[PET-MAD-S 1.6 (machine-learned potential)] B2 ruthenium aluminide (space group Pm-3m), -1.5% biaxial strain in the (111) plane: energy relative to the unstrained cell = 7.874 meV/atom, mean in-plane stress, positive in tension = -6.496 GPa